First-principles data

crystal & symmetry & case & method & remark & fluorine adsorption energy ΔE_ads per adatom (referenced to ½ F2, negative if favorable, without zero-point correction) [eV] \\
\hline
orthorhombic NiSi & Pnma, No. 62 & freestanding 0.67-nm-thick (010)-oriented thin film, 4-atomic-layer slab, ordered F adsorption on the top side at a coverage of 3.5 × 10¹⁴ atoms/cm² & RPBE on rescaled r2SCAN geometries & not checked against measurements & -4.04 \\
cubic RuAl & Pm-3m, No. 221 & freestanding 0.63-nm-thick (110)-oriented thin film, 3-atomic-layer slab, ordered F adsorption on the top side at a coverage of 7.9 × 10¹⁴ atoms/cm² & r2SCAN meta-GGA & not checked against measurements & -3.75 \\
Rh & Fm-3m & free-standing 1.1 nm thick (111) film, 5 atomic layers, with 8 F atoms/nm² adsorbed in an ordered layer on the top face & PBEsol on rescaled r2SCAN geometries & not checked against measurements & -2.46 \\
Mo & Im-3m & free-standing 0.67 nm thick (110) film, 3 atomic layers, with 7.1 F atoms/nm² adsorbed in an ordered layer on the top face & r2SCAN meta-GGA & not checked against measurements & -4.33 \\
tetragonal NbAs & I41md, No. 109 & freestanding 0.59-nm-thick (001)-oriented thin film, thickness: 4 atomic layers, termination: asymmetric (Nb on top), adsorbate: F (ordered, top side only), coverage: 8.3 atoms/nm² & PBEsol on rescaled r2SCAN geometries & not checked against measurements & -4.60 \\
tetragonal MoSi2 & I4/mmm, No. 139 & freestanding 0.59-nm-thick (101)-oriented thin film, slab of 6 atomic layers cleaved to leave Si 0.99 Å above the underlying Mo plane on each face, upper face carrying an ordered array of 7.4 F adatoms per nm² & r2SCAN meta-GGA & not checked against measurements & -4.23 \\
cubic Al3Sc & Pm-3m, No. 221 & freestanding 0.61-nm-thick (100)-oriented thin film, 3 atomic layers thick, Al-terminated top and bottom, top side covered with 6 ordered F adatoms per nm² & PBEsol on rescaled r2SCAN geometries & not checked against measurements & -4.31 \\
cubic NiAl & Pm-3m, No. 221 & freestanding 1.29-nm-thick (100)-oriented thin film, 9 atomic layers thick, Al-terminated top and bottom, top side covered with 6.1 ordered F adatoms per nm² & PBEsol on rescaled r2SCAN geometries & not checked against measurements & -4.58 \\